DFT results

According to rev-vdW-DF2, a HCl adsorbate on Si-terminated CoSi2(111) bearing 10.8 H atoms nm⁻² (supercell area of 1.12 nm²) has a Cl–H bond distance in the adsorbate of 1.31 Å.